First-principles data

rev-vdW-DF2 gives MoF$_2$(ads) on I-precovered Mo(110) with an I areal density of 6.2 × 10^14 cm⁻² (lateral cell area: 1.12 nm²) a d$_{min}$(Mo_ads-Mo_surf) of 2.57 angstrom, a nearest-neighbour F_ads–Mo_surf distance of 2.11 angstrom and a longest intra-adsorbate Mo-F bond length of 2.09 angstrom.